First-principles data

- cubic LiPdGa2 (space group Fm-3m), Co_{Pd}, 1 of 8 replaced: GGA-PBE (remark: doubtful: it includes the strain energy of another functional's geometry) substitutional energy 0.81 eV
- β-Si3N4, O_{N} (site 1 of 2), 1 of 16 replaced: GGA-PBE substitutional energy 0.97 eV
- tetragonal ordered NaMnP0.5As0.5 (space group P4mm), O_{P}, 1 of 4 replaced: DFT-LDA (remark: doubtful: it includes the strain energy of another functional's geometry) substitutional energy -0.86 eV
- cubic CsBi2 (space group Fd-3m), Pb_{Bi}, 1 of 16 replaced: r2SCAN meta-GGA (remark: doubtful: it includes the strain energy of another functional's geometry) substitutional energy 0.02 eV
- tetragonal Hf2GaSb3 (space group P-4m2), Hg_{Ga}, 1 of 4 replaced: PET-MAD-S 1.6 (machine-learned potential) substitutional energy 0.82 eV
- FeSi-type RuSi, Fe_{Ru}, 1 of 32 replaced: GGA-PBE substitutional energy 0.44 eV
- orthorhombic V5B2Si (space group Fmmm), O_{B}, 1 of 8 replaced: GGA-PBEsol substitutional energy -0.75 eV
- trigonal Sn2PtS6 (space group P-3m1), As_{S} (site 1 of 3), 1 of 24 replaced: DFT-LDA (remark: doubtful: it includes the strain energy of another functional's geometry) substitutional energy 0.87 eV